Calculated properties

compound & symmetry & case & functional & efficiency of one zone of a flat lens at a wavelength of 633 nm [%] \\
\hline
Bi11La13O24Se12 & Amm2 & gap: HSE06, wavelength: 633, pitch: 285, height: 316 & Meep, on r²SCAN with the gap of HSE06 & 71 \\
WIn6O12 & R-3 & - & Meep, on r²SCAN with the gap of HSE06 & 36 \\
boron subarsenide (B6As) & - & - & Meep, on r²SCAN+rVV10 with the gap of HSE06 & 74 \\
SnTi2CaO6 & R3 & gap: G0W0, wavelength: 633, pitch: 285, height: 316 & Meep, on r²SCAN with the gap of G0W0 from r²SCAN & 54 \\